Co4AgAl5 (P4/mmm, No. 123) was studied in r2SCAN+rVV10, where its formation energy equals -0.4 eV per atom.
Pb3Sn2Se2Te3(11-20) surface (R3m, No. 160) (8.8-Å-thick slab) was studied in DFT-PBEsol, where its surface energy equals 0.3 J/m².
MnAlB(010) surface (C2/m, No. 12) (4.4-Å-thick slab) was studied in DFT-r2SCAN, where its density of states within about 0.2 eV of the Fermi level equals 0.390 states/eV per atom, its spin polarisation near the Fermi level equals -6.20 % and its largest spin moment on one atom equals 2.759 μB.
Within DFT-PBEsol, Sc incorporated on the Nb sublattice (ScNb) in WC-type niobium mononitride (1 out of 18) is found to have a substitution energy of -0.1 eV.